Simulation summary

We ran PBEsol on ilmenite-type manganese metastannate (+2.25% shear, axes [11$\bar{2}$0] and [0001]) (remark: not the ground state) and found that its ⟨d$_{NN}$⟩ is 2.062 Å, its min. O–1NN distance is 2.056 Å and its maximum first-shell O–neighbour separation r$_{max}$ is 2.357 Å.